Simulation summary

Crystal; Space group; Method; Result
RbMnScF6; P312; r2SCAN+U; energy of formation -3.56 eV per atom
BiLiGe2O6; C2/c, no. 15; r2SCAN; "electron density of states mass 1.5 m_e; effective density of conduction states at 300 K 4.8e+19 per cm³; distance to the next conduction band 0.77 eV; hole mass 6.0 m_e; hole density of states mass 9.7 m_e; effective density of valence states at 300 K 7.6e+20 per cm³"
Cr8Cu3AgSe16; R3m, no. 160; r2SCAN; "electrons per atom (filled shells, Ag 4d) 9.7; band centre from the Fermi level (filled shells, Ag 4d) -4.01 eV; electrons per atom (filled shells, Cu 3d) 9.6; band centre from the Fermi level (filled shells, Cu 3d) -2.20 eV; electrons per atom (filled shells, Cr 3d) 4.8; band centre from the Fermi level (filled shells, Cr 3d) -2.08 eV"
V3C2; Cmcm; r2SCAN; "permittivity at 633 nm (ε1) 0.94; permittivity at 633 nm (ε2) 24"